DFT (r2SCAN) run on cubic Ba2PbTiO6 (No. 225) finished: B0 = 151 GPa
DFT (r2SCAN) run on orthorhombic PrNi2AlSi2 (No. 65) finished: B0 = 139 GPa
DFT (r2SCAN) run on orthorhombic Ni3ZnAlGe5 (No. 71) finished: B0 = 121 GPa
DFT (r2SCAN) run on orthorhombic Nb3C (No. 59) finished: B0 = 206 GPa
r²SCAN+rVV10 run on monoclinic K5OCl (No. 15) finished: B0 = 12 GPa
DFT (r2SCAN) run on Li6VSe4Br3 (R3) finished: B0 = 24 GPa
r²SCAN+rVV10 run on rhombohedral Ca2Sn3O8 (No. 166) finished: B0 = 125 GPa
r²SCAN+rVV10 run on monoclinic Li3Pb2Lu3Te8 (No. 10) finished: B0 = 37 GPa